We ran harmonic transition-state theory on r2SCAN+rVV10//rev-vdW-DF2 on the reaction Al(CH3CH(CH2)CH3)3* → Al(CH3CH(CH2)CH3)2* + CH3CH(CH2)CH3* on Al/Sc-terminated Al3Sc(111) precovered with 2.5 CH3CH(CH2)CH3 per nm² (2.03 nm² cell) (remark: the same calculation in rev-vdW-DF2 missed its lab check on clean surfaces' barriers; may be too fast, as any rise to the separated fragments isn't counted) and found that its base-10 logarithm of the forward reaction rate constant in s⁻¹ at 200 °C is 8.1, its base-10 logarithm of the forward reaction rate constant in s⁻¹ at 300 °C is 8.6 and its base-10 logarithm of the forward reaction rate constant in s⁻¹ at 400 °C is 9.0.